tetragonal AuIn2Ni5 (#139); DFT (PBEsol); elastic Debye temperature 339.2 K
monoclinic FeLaO6PbSn (#7); DFT (PBEsol) (remark: not the ground state); elastic Debye temperature 402.2 K
orthorhombic Li3NpO4 (#69); DFT (PBEsol); elastic Debye temperature 445.2 K
hcp Cu; DFT (LDA); elastic Debye temperature 401.3 K [measured: Cu (Fm-3m): Debye temperature = 320 K (approximate, rounded value)]